{"formula": "lutetium pyrosilicate", "sg": "P21/c, No. 14", "case": "Vac_{O}[0] defect (site 3 of 4), 44-atom supercell, elemental reference states", "xc": "PBEsol", "ΔEf [eV]": 6.00}